r2SCAN, for the best-conducting or the mean polarisation gives LuAu3In2 (P-3m1, #164) an energy of the lowest-lying plasmon mode for the most conducting or the mean polarization of 11.92 eV.

PBEsol, for the best-conducting or the mean polarisation gives Ca3InO4 (Pm-3m) (wavelength: 633, thickness: 10) an energy of the lowest-lying plasmon mode for the most conducting or the mean polarization of 1.45 eV and a photon energy at which the imaginary part of the interband dielectric function reaches 1 (highest-conductivity polarization or polarization average) of 2.57 eV.